Computed values

## cubic CoSi₂ in #225, Nb interstitial (Nbᵢ)
RPBE results
remark: not checked against measurements
E_f − E_f,min for Nb sites, Co-rich limit bounded by zero native defect formation energy: 0.00 eV
E_f − E_f,min for Nb sites, Si-rich limit bounded by zero native defect formation energy: 0.00 eV
formation energy relative to the most stable Nb site, at the midpoint of the chemical potential range: 0.00 eV